First-principles data

formula; symmetry; system; experiment; functional; result
GePb7; P-43m; -; -; SCAN; V/N 38 Å³ per atom
W2MoReSe8; P3m1, #156; at 4 GPa; -; PBE+D3(BJ); V/N 18 Å³ per atom
Ga2O3; R-3c, #167; using the Fe2O3 cell parameters; unstrained Ga2O3 (α, corundum, R-3c): band gap = 5.1 eV; WC; calculated VBM–CBM gap 4.4 eV
B12PbSi; P4/mmm, #123; -; -; HSE06 hybrid DFT; calculated VBM–CBM gap 0.9 eV